Simulation summary

We ran HSE06 + a hydrogenic model with r2SCAN's band mass on an Er$_\text{Zn}$ center in Zn$_4$SeS$_3$ (P$\bar{4}$3m, #215) (an ordered alloy) (remark: the host's gap may be too narrow; this method missed its lab check; 4f levels left out) and found that its transition level above valence band (+1/0) is 3.00 eV and its transition level below conduction band (+1/0) is 0.03 eV. When O$_\text{i}$–P$_\text{Si}$ in alpha-quartz silicon(IV) oxide (P3$_2$21, #154) (net spin 1 μB at charge 0 and 0 μB at charge -1, in a metastable form at charge -1) is calculated with DD-r2SCAN, the transition level above valence band (0/-1) is 5.60 eV and the transition level below conduction band (0/-1) is 4.98 eV. We ran r2SCAN on Mg on Si's site next to interstitial F in 4H-SiC (P63mc) (on the hexagonal site of Si, net spin 1 μB at charge -2 and 0 μB at charge -3) (remark: one charge is never the lowest (negative U); the pair isn't bound at some charges; this method missed its lab check) and found that its transition level above valence band (-2/-3) is 1.78 eV and its transition level below conduction band (-2/-3) is 0.83 eV. When Be on Al's site in InAlP2 (P-4m2) is calculated with r2SCAN with HSE06 band edges (remark: may be too deep; only probably shallow; this method missed its lab check), the transition level above valence band (0/-1) is 0.10 eV and the transition level below conduction band (0/-1) is 2.17 eV. When H$_\text{i}$–N$_\text{O}$ in bixbyite indium sesquioxide (Ia$\bar{3}$, #206) (net spin 1 μB at charge +3 and 0 μB at charge +2, in a metastable form at charge +2) is calculated with HISS (remark: it has rearranged away from the named sites; one charge is never the lowest (negative U); the pair isn't bound at some charges; this method missed its lab check), the transition level above valence band (+3/+2) is 1.90 eV and the transition level below conduction band (+3/+2) is 1.64 eV. When Va$_\text{Be}$–Va$_\text{Be}$ in α-beryllium monoxide (in its lowest form at each charge) is calculated with DD-r2SCAN (remark: the spin is unsure; not checked against measurements), the transition level above valence band (-1/-2) is 3.68 eV, the pressure coefficient of the transition level's height above the valence band (-1/-2) is 10 meV/GPa and the pressure coefficient of the transition level's depth below the conduction band (-1/-2) is 41 meV/GPa. When Pd on Ga's site in GaAl3P4 (P-43m) (an ordered alloy) is calculated with r2SCAN with HSE06 band edges (remark: less sure for a partly filled d or f shell; a charge may not be stable), the transition level above valence band (+2/+1) is 0.09 eV and the transition level below conduction band (+2/+1) is 2.22 eV. We ran r2SCAN+rVV10 with spin–orbit coupling on a vacancy of Pt beside an adatom of H in free-standing monolayer 1T-PtSe2 (remark: depends on the cell's size; an unsure charge correction; such values missed their lab check) and found that its transition level above valence band (+2/+1) is -0.94 eV, its transition level below conduction band (+2/+1) is 2.33 eV and its transition level relative to the vacuum level (+2/+1) is -6.69 eV. We ran DD-r2SCAN on C$_\text{i}$–Pt$_\text{Si}$ in elemental silicon-I (net spin 0 μB at charge 0 and 1 μB at charge -1, in a metastable form at charge 0) (remark: the same atoms are lower as another defect) and found that its transition level above valence band (0/-1) is 0.43 eV and its transition level below conduction band (0/-1) is 0.72 eV. When a Na$_\text{Ga}$ center in beta-gallia (C2/m, #12) (on the Ga site with 6 O neighbours at a mean 2.00 Å, net spin 2 μB at charge +2 and 1 μB at charge +1) is calculated with HISS (remark: this method missed its lab check), the transition level above valence band (+2/+1) is 1.08 eV and the transition level below conduction band (+2/+1) is 4.31 eV. When Be on Zr's site in HfZrO4 (P21) (an ordered alloy) is calculated with r2SCAN with HSE06 band edges + a polaron self-interaction correction (remark: a charge may not be stable; the host's gap may be too narrow; the carriers probably lie mostly on the host's atoms), the transition level above valence band (0/-1) is 1.17 eV, the transition level below conduction band (0/-1) is 4.53 eV, the transition level above valence band (-1/-2) is 1.19 eV and the transition level below conduction band (-1/-2) is 4.52 eV. When N$_\text{O}$–In$_\text{Hf}$ in monoclinic hafnium dioxide (in its lowest form at each charge) is calculated with DD-r2SCAN (remark: not checked against measurements), the transition level above valence band (+3/+1) is 1.95 eV, the pressure coefficient of the transition level's height above the valence band (+3/+1) is -13 meV/GPa and the pressure coefficient of the transition level's depth below the conduction band (+3/+1) is 21 meV/GPa. We ran DD-r2SCAN on an Au$_\text{Ti}$ center in rutile titanium(IV) oxide (net spin 0 μB at charge -1 and 1 μB at charge -2) (remark: depends on the cell's size; a lower state was found) and found that its transition level above valence band (-1/-2) is 2.30 eV and its transition level below conduction band (-1/-2) is 1.18 eV. We ran DD-r2SCAN on a Ru$_\text{Ga}$ center in cubic gallium monoarsenide (in its lowest form at each charge) and found that its transition level above valence band (+1/0) is 0.70 eV, its pressure coefficient of the transition level's height above the valence band (+1/0) is -3 meV/GPa and its pressure coefficient of the transition level's depth below the conduction band (+1/0) is 117 meV/GPa. We ran HSE06 on r2SCAN geometries on an added Mo atom in a-SiCN:H (H content 21 at.%) (mean over cells' lowest sites) (remark: not checked against measurements; the glass is a bond-switching model; the guest binds to a flaw of the glass in some cells) and found that its transition level above valence band (+3/+1) is 0.59 eV and its transition level above valence band (+1/0) is 0.93 eV. We ran r2SCAN+rVV10 with HSE06 band edges on Pd on Mo's site in 3R-MoS2 (R3m) (remark: less sure for a partly filled d or f shell) and found that its transition level above valence band (+1/0) is 0.12 eV and its transition level below conduction band (+1/0) is 1.30 eV.